crystal  symmetry  theory  reflectivity (450 nm) [%]  reflectivity (550 nm) [%]  reflectivity (633 nm) [%]  reflectivity (650 nm) [%]
Ag4Zn2Al5  C2/m  r2SCAN meta-GGA  74  70  68  68
CaNiRhGe2  I-4m2  r2SCAN meta-GGA  44  41  49  51
YSi3  I4/mmm  r2SCAN meta-GGA  61  61  63  63
La4Pd2Au5  P2/m  r2SCAN meta-GGA  41  42  49  50
La4W3N10  I4/mmm  r2SCAN meta-GGA  38  37  35  34
ordered Zr0.5Ti0.5Ga  P4/mmm  r2SCAN meta-GGA  47  46  50  51
LaRhAs  P63/mmc  r2SCAN meta-GGA  41  43  48  49
Sc4RhAl12  Im-3m  r2SCAN meta-GGA  56  59  56  56
Sc5Co4Pt  P4/mmm  r2SCAN meta-GGA  49  44  45  44
Sr4GaAs4  P42/nmc  r²SCAN+rVV10  29  26  24  23
LaPd2Au2Zn  Cmmm  r2SCAN meta-GGA  51  54  55  56
Sc2Ru3Ga  R-3m  r2SCAN meta-GGA  56  59  63  63
La3Al4Ge4  C2/m  r2SCAN meta-GGA  52  51  55  56
BaLaAg2Sb2  P-3m1  r²SCAN+rVV10  40  48  49  48
AgAuAl  Cmcm  r2SCAN meta-GGA  67  67  67  67
Sr2MgCu3Sb4  P-4m2  r2SCAN meta-GGA  46  40  35  35
Hg2SnI2  Cmmm  r²SCAN+rVV10  37  41  40  40
Ca9Bi3N2  P-3m1  r²SCAN+rVV10  37  23  22  28
LaAu8Zn4  I4/mmm  r2SCAN meta-GGA  62  72  77  77
Ti2AuN  P63/mmc  r2SCAN meta-GGA  51  55  50  50
TiVW6  P4/mmm  r2SCAN meta-GGA  53  55  58  59
La2PS  P4/mmm  r²SCAN+rVV10  25  22  18  17
Ba2Zn3Al5  Ibam  r2SCAN meta-GGA  57  54  56  55
Sc2Pd4CuSn  R-3m  r2SCAN meta-GGA  42  36  49  52
Nd2Zn17  R-3m  r2SCAN meta-GGA  67  59  59  59
Y3Zn3Ge2  Cmcm  r2SCAN meta-GGA  40  49  48  47
Ti4C2SbS  P-6m2  r2SCAN meta-GGA  38  52  56  56
ZrTaNi6  P-6m2  r2SCAN meta-GGA  63  60  57  57
Sr2Ni5Si4  C2/m  r2SCAN meta-GGA  41  49  52  53
LaSbOSe2  P4/nmm  r²SCAN+rVV10  44  47  46  47
HfRh6Ge4  P-6m2  r2SCAN meta-GGA  48  51  53  54
MgPtSn  Pnma  r2SCAN meta-GGA  51  50  55  57